Calculated properties

According to transition-state theory on HSE06-D3(BJ)//r²SCAN+rVV10, the reaction [C5H7O2]* + Mo(PhEt)2 → [C5H7O2]Mo(PhEt)* + PhEt (Mo(PhEt)2 = bis(ethylbenzene)molybdenum) at a full inhibitor layer of acetylacetone (enol) (bound by Hacac + OH* → C5H7O2* + H2O; 3.6 per nm²) on amorphous Al2O3 with 7.2 OH per nm² (1.11 nm² cell, gas at 10 Pa) (remark: not checked against measurements; from a constrained structure, not a true saddle; one patch of a glass that a learned potential made; the slab has a lower form; the top may be a constrained point on the way into the layer; the true top may be higher; with estimated vibrations) has a log10 of the reactive sticking probability at 250 °C of -25.3.
According to DFT (r2SCAN), F_O in low-density a-InGaZnO4 (5.53 g/cm³) (O site, first coordination shell in the undefected structure: 2 Zn (1.84, 1.87 Å) + 1 In (2.11 Å)) (remark: a learned potential made the glass; not checked against measurements; one site in one model; may include the glass's own relaxation; the ion has left its site, so it's more like an interstitial near a neutral vacancy; includes a lasting rearrangement of the glass) has a (-1/+1) level's depth below the conduction band minimum of -0.80 eV.
At the DFT (PBEsol) level, the band of the antisymmetric Si-N stretch of NH bonded to two Si (one mode per cell) on amorphous Si3N4 with surface NH2 (4.3 nm⁻²) and NH (4.3 nm⁻²) (1.2 nm² supercell) (remark: such values missed their lab check in r2SCAN+rVV10; one small patch, and a learned potential made the glass) shows an ω_harm of 937 cm-1.
According to hybrid DFT (HSE06), O on Se's site in γ-InSe in R3m (on the 3a site with 3 In neighbours at a mean 2.65 Å) has a d_min(O–In), q = 0 of 2.15 angstrom and a Δr(O) from the lattice site, q = 0 of 0.77 angstrom.